Computed values

Formula & Space group & Method & Result \\
\hline
SmAgAs$_2$ & P4/nmm & DFT (r2SCAN) & ε$_2$^inter(3 eV) 10; ε$_2$^inter(5 eV) 8.5 \\
YHf$_4$Zn$_5$ & P4/mmm & DFT (r2SCAN) & average partial charge on yttrium by Bader partitioning 1.40 e; average partial charge on hafnium by Bader partitioning 1.07 e; average partial charge on zinc by Bader partitioning -1.14 e \\